Formula & Symmetry & Case & Method & Remark & Result \\
\hline
α-cristobalite SiO2(101) with 4.9 single silanols per nm² & - & reaction O-Co(MeCp)* + H2O → O-Co(OH)* + MeCpH (co-reactant's ligand exchange; following O-H* + Co(MeCp)2 → O-Co(MeCp)* + MeCpH; the grafted Co is bonded to one O and one OH of the surface), 1.63 nm² cell & transition-state theory on HSE06-D3(BJ)//r2SCAN+rVV10 & r2SCAN+rVV10 missed its lab check on barriers; a higher saddle may lie on the way; a spin crossing wasn't calculated; the products lie above the transition state; the reference surface relaxed to a lower form & log10 of the rate constant in s⁻¹ from the adsorbed state at 300 °C 6.8; log10 of the rate constant in s⁻¹ from the adsorbed state at 400 °C 7.7 \\
amorphous gallium zinc oxide with an atomic Ga:Zn ratio of 5:1 & - & Ga atom (bonded to 4 O; to 5 O without the defect; 2.02 Å from the defect) at an O vacancy (charge 0; the missing O was bonded to 3 Ga; nearest metals Ga at 1.4 Å, Ga at 1.6 Å, Ga at 2.0 Å, Ga at 2.8 Å and Zn at 3.1 Å) & HSE06 on r2SCAN geometries & such values missed their lab check; a learned potential made the glass & ⁷¹Ga QCC (C_Q) 16.0 MHz \\
tetragonal Ti$_{2}$N & P4$_{2}$/mnm, #136 & one I atom captured by the N monovacancy, I with 8 Ti and 3 N neighbors, host Ti shifted off the regular lattice positions & r²SCAN & - & Bader charge on I -1.01 e; V$_{Bader}$(I) 23.5 Å^3 \\
3C-SiC & F-43m & Ga on Si's site, 3C polytype, charge 0, spin 1/2, about C3v symmetry, nucleus: Si with 4 C at 1.87 to 1.89 Å, 4.9 Å from the atom with the most spin, mean of 3 alike & HSE & - & N↑ − N↓ in the atom's Voronoi cell 0.007 electrons; spin-up minus spin-down p occupation in the atom's PAW sphere 0.005 electrons; N$_{d}$↑ − N$_{d}$↓ in the atom's PAW sphere 0.003 electrons \\
aqueous-phase hydrolysis of the In-P linkage by H$_{3}$O⁺ in the InCl$_{2}$(H$_{2}$O)-PH$_{2}$ cluster representing InP & - & hydrolysis reaction, 3 additional explicit waters, etchant concentration 1 mol/L & ωB97M-V/C-PCM//B3LYP-D4 & this method missed its lab check; the change with temperature is unreliable; the metal has fewer neighbors than in many solids, so may react far more easily than its film; the metal may hold too few waters; ωB97M-V's barriers on metals are below measured ones & log10 of the per-bond transition state theory rate in s⁻¹ at 80 °C in 1 M etchant 2.4; log10 of the per-bond transition state theory rate in s⁻¹ at 160 °C in 1 M etchant 2.5 \\
cubic Pd & Fm$\bar{3}$m, #225 & under [111] uniaxial tensile stress & RPBE & past the first instability in r2SCAN & true tensile stress at 10% strain 12.4 GPa; true tensile stress at 12.5% strain 14.5 GPa; true tensile stress at 15% strain 16.2 GPa; true tensile stress at 17.5% strain 17.4 GPa; true tensile stress at 20% strain 18.2 GPa; true tensile stress at 22.5% strain 18.7 GPa \\
a 6-atom Sn cluster on Si(100)-(2×1), with one H on each dimer atom & - & lowest form found, unreacted with the surface & r2SCAN+rVV10 & this method missed its lab check; the intact adatom is only metastable; rests on an intact structure that is metastable against reacting with the surface & E_(N−1) + E$_{1}$ − E$_{N}$ (adsorbed clusters and isolated adatom) 2.68 eV \\
clean Si0.5Ge0.5(001)-2×1 & - & band of the bend of SiH bonded to two Cl and Si (the higher in wavenumber of 2 such; one mode per cell) at the reacting site after the step SiH2Cl2(g) → SiHCl2* + H* (at the two atoms of one dimer (bare Si and bare Si)), 2.5 nm² cell & r2SCAN+rVV10 & not checked against measurements; the product may have lower forms & absolute IR intensity A per cell (E-field perpendicular to the surface) 1.0 km/mol \\
wurtzite GaN with Mg on 8.33% of the cation sites and Hf on 8.33% of the cation sites & - & (0001) film at 0% biaxial strain, one quasi-random Ga40Mg4Hf4N48 cell, uniform polarization reversal through the layered hexagonal structure & r²SCAN & the same calculation in r2SCAN+rVV10 missed its lab check; real films switch at far lower fields & intrinsic E$_{c}$ from the steepest slope of the path (forward) 35.3 MV/cm; intrinsic coercive field from the maximum slope of the switching path, backward 35.0 MV/cm \\
aqueous HF-assisted peracetic acid oxidation of the Ge-H bond of Ge(SiH$_{3}$)$_{3}$-H, a cluster model for SiGe & - & 3 extra explicit H2O, preassociated etchant at 1 mol/L, concerted oxidation & ωB97M-V/SMD//B3LYP-D4 & this method missed its lab check; probably too high, as this functional overestimates saddles with a long O-O bond & Gibbs energy of activation Δ‡G at 25 °C referenced to the separated reactants (Ge–O and H–O bond making, Ge–H and O–O bond breaking) 127.3 kJ/mol \\
reaction Ir(C2H4)2(Cp)* + H* → Ir(C2H4)2* + CpH* on Si-terminated IrSi(011) (axes b < a < c) & - & - & optB88-vdW//rev-vdW-DF2 & this method puts whole depositions too far uphill & ΔE$_{rxn}$ (species adsorbed separately) -1.68 eV \\
amorphous GeSe & - & reaction Ge-Ge + H2 → Ge-H + H-Ge of one molecule with one Ge-Ge bond, at one 2.52 Å bond picked as typical, with the attacked Ge bonded to 4 Ge, and the leaving Ge to 2 Se and 2 Ge at angles of 85°, 114° and 120° to the bond & PBE0-D3(BJ) on r2SCAN+rVV10 geometries & barely checked against measurements; a learned potential made the glass; other bonds change too; probably about 0.2 eV too low, to judge by coupled cluster on molecules; the highest of 3 saddles & energy of the activated complex relative to the free gas and the bare glass 1.35 eV; activation energy relative to the molecule's lowest-energy state next to the bond 1.27 eV \\
an N dangling bond (backed by three Ga) with added F near the interface of Si3N4 on the polar faces of GaN & - & 1.0 Å into the GaN from interface 2, the N face, (000-1), of GaN against Si3N4 & HSE & one site in one model; the passivant doesn't stay bonded at the defect; the defect moves or rebonds away from this site; its depth differs with its charge & M$_{tot}$ (spin) for charge state -1 1 μB; closest-neighbor bond length of the F atom, to Si, charge state -1 1.701 Å; IAO atomic charge of F for the defect in charge state -1 -0.57 e; highest Hirshfeld atomic spin density, on N, q = -1 0.73 μB \\
MgO & Fm-3m & Ti on Mg's site next to a vacancy of Mg, charge -2, spin 1, about C2v symmetry, nucleus: O with 6 Mg at 2.10 to 2.12 Å, 4.76 Å from the atom with the most spin, mean of 4 alike & HSE & - & smallest-magnitude principal value of the ¹⁷O hyperfine tensor -0.19 MHz; intermediate-magnitude principal value of the ¹⁷O hyperfine tensor -0.20 MHz; principal component of A(¹⁷O) with the largest absolute value -0.54 MHz; core contribution to the ¹⁷O Fermi contact term 0.01 MHz \\
β-Si$_{3}$N$_{4}$ & - & titanium replacing silicon complexed with germanium replacing silicon (Ti$_{\mathrm{Si}}$–Ge$_{\mathrm{Si}}$), charge state 0 & r²SCAN & such values missed their lab check & initial-state N 1s core-level shift ΔE$_{B}$ with respect to the perfect crystal for the atom at 0.9 Å from the defect centre 0.09 eV; initial-state N 1s core-level shift ΔE$_{B}$ with respect to the perfect crystal for the atom at 2.2 Å from the defect centre -0.36 eV; initial-state N 1s core-level shift ΔE$_{B}$ with respect to the perfect crystal for the atom at 2.3 Å from the defect centre 0.14 eV; initial-state ΔE$_{B}$(Si 2p), defective minus perfect crystal, for a single atom 2.6 Å from the defect centre (lower signed value of 2 site types there) -0.22 eV; initial-state ΔE$_{B}$(Si 2p) w.r.t. perfect crystal (one atom at r = 2.6 Å from defect center, higher-valued of 2 site types at this r) -0.09 eV; initial-state N 1s core-level shift ΔE$_{B}$ with respect to the perfect crystal for the atom at 2.7 Å from the defect centre -0.25 eV \\
β-Ga$_{2}$O$_{3}$ & - & interstitial hydrogen complexed with hafnium replacing gallium (H$_{\mathrm{i}}$–Hf$_{\mathrm{Ga}}$), charge 0, on the Ga site with 6 O at 1.94 to 2.07 Å, atom: Hf with 1 H at 2.04 Å and 6 O at 2.04 to 2.26 Å, part of the defect & r²SCAN & - & net Bader charge on Hf in the ground state 2.59 e \\